Simulation summary

crystal	symmetry	method	heat of formation [eV/atom]	measured
Ti2Ni-type CoHf$_{2}$	-	r2SCAN	-0.19	-
Ga7Pb2	P-31m	r2SCAN	0.21	-
Hf$_{2}$Sc$_{3}$N$_{4}$	C2/m, No. 12	r2SCAN	-1.87	-
CaZn2(PO4)2	P-1	HSE06	-2.41	-
InMg$_{2}$PN$_{4}$	Pmn2$_{1}$, No. 31	HSE06+D3	-0.86	-
La$_{2}$Sr$_{2}$O$_{5}$	Cmcm, No. 63	PBE0	-3.16	-
BeI$_{2}$	Ibam, No. 72	HSE06+D3	-0.60	BeI2 (phase not stated): formation enthalpy = -192.5 kJ/mol (298.15 K)
Co9S8	Fm-3m	r2SCAN	-0.43	formation enthalpy = -192 kcal/mol, or -0.49 eV/atom (298 K)